DFT results

* Sc2MgO4 (Cmce), lattice parameters set to MgLu2O4 values: AM05 me* 1.18 m_0
* TiMgGe2O7 (C2): PBEsol (remark: doubtful) me* 2.04 m_0